DFT results

Task: estimate the a learned potential, on slabs that it relaxed and DFT didn't result for Gd3InO6 [R-3].
Answer: area-weighted surface energy of the Wulff shape (MLIP-relaxed slabs, no DFT relaxation) 1.41 J/m², percentage area of the dominant form in the equilibrium habit, from slabs optimised with a machine-learned interatomic potential and not DFT 29 %, flatness of the equilibrium crystal shape from slabs relaxed with a machine-learning potential rather than DFT 1.04, Wulff shape elongation (MLIP-relaxed slabs, no DFT relaxation) 1 and ECS sphericity from MLFF-relaxed slabs without DFT relaxation 0.945

Q: What does DFT (r2SCAN) give for RhCu7 [Fm-3m]?
A: The magnetization M is 0.0 μ_B/atom.

Q: What does DFT (r2SCAN) give for Na2HoMoO4(AsO4) [Ibca]?
A: The ρ is 4.36 g/cm³ and the formation energy ΔEcp relative to the most competing phases is 34 meV per atom.

Q: What does the study of a defect (r²SCAN+rVV10, along one configuration coordinate) give for the point defect Zn_Ga in Ga7Te10 [R32]?
A: The Huang-Rhys factor of the defect is 46.0 and the width of the acceptor-related luminescence band at room temperature is 0.39 eV.